Computed values

With DFT-PBEsol, we obtain for SnHf2SiO8 [Pmmm] a direction-averaged hole mass mh (harmonic mean) of 2.268 m0 and a total-energy difference E − E(ordered Immm) of 78.42 meV per atom.